1. fluorinated monoclinic ZrO2(-111) surface at a F coverage of 18.0 nm⁻², reaction Zr(OCH3)* + 3 F* → Zr vacancy + ZrF3(OCH3)(g) at a top Zr atom (originally bonded to 6 F; already out on the surface, 6.4 Å from its lattice site), reconstructed surface, 1.33 nm² cell: RPBE//r2SCAN+rVV10 (remark: not checked against measurements; includes a rearrangement of the surface; the surface has many rebuilt forms, and lower ones may exist; the surface is metastable, as it has a lower form) energy required for desorption of the etch product -1.19 eV